Calculated properties

According to r2SCAN+rVV10, rhombohedral SrZrN2(10-14) with a tetragonal tantalum tetratelluride (100) overlayer has a minimum atom–atom distance between film and substrate of 3.29 Å and a potential step due to the interface dipole of 1.62 eV.
According to r2SCAN+rVV10, rhombohedral potassium lanthanum sulfide (0001) with a hexagonal Ti2GaN(0001) overlayer, lattice match 2 has a minimum atom–atom distance between film and substrate of 3.53 Å and a potential step due to the interface dipole of 2.21 eV.
At the r2SCAN+rVV10 level, tetragonal silver indium selenide (110) with a hexagonal vanadium aluminum carbide (0001) overlayer, lattice match 2 shows a minimum atom–atom distance between film and substrate of 2.39 Å and a potential step due to the interface dipole of 0.406 eV.
At the r2SCAN+rVV10 level, tetragonal boron arsenate (100) with a cubic tantalum(110) overlayer shows a minimum atom–atom distance between film and substrate of 2.04 Å and a potential step due to the interface dipole of -1.84 eV.
According to r2SCAN+rVV10, tetragonal hafnium oxide (100) with a cubic iron(110) overlayer has a minimum atom–atom distance between film and substrate of 1.98 Å and a potential step due to the interface dipole of 2.30 eV.
According to r2SCAN+rVV10, F-43m GaSb(100) on I-4 ZnGa2Te4(100) has a minimum atom–atom distance between film and substrate of 2.60 Å.
At the r2SCAN+rVV10 level, hexagonal aluminum nitride (0001)A with a cubic cobalt monosilicide (111) overlayer shows a minimum atom–atom distance between film and substrate of 1.82 Å and a potential step due to the interface dipole of 2.27 eV.
At the r2SCAN+rVV10 level, tetragonal barium titanate (110) with a cubic FeCo(110) overlayer shows a minimum atom–atom distance between film and substrate of 2.06 Å and a potential step due to the interface dipole of 1.36 eV.
At the r2SCAN+rVV10 level, hafnium oxide (100) (Pca21) with a hexagonal hafnium diboride (11-20) overlayer shows a minimum atom–atom distance between film and substrate of 2.00 Å and a potential step due to the interface dipole of -0.498 eV.
At the r2SCAN+rVV10 level, hexagonal lithium nitride (10-10) with a hexagonal molybdenum monocarbide (10-11) overlayer, lattice match 2 shows a minimum atom–atom distance between film and substrate of 2.00 Å and a potential step due to the interface dipole of 2.71 eV.
At the r2SCAN+rVV10 level, tetragonal InGaAs2(100) [zincblende (110)] with a tungsten(110) (Pm-3n) overlayer shows a minimum atom–atom distance between film and substrate of 2.52 Å and a potential step due to the interface dipole of -0.662 eV.
According to r2SCAN+rVV10, Pnma Ir2Si(100) on P-43m Cu3NbSe4(100) has a minimum atom–atom distance between film and substrate of 2.29 Å and a potential step due to the interface dipole of -0.317 eV.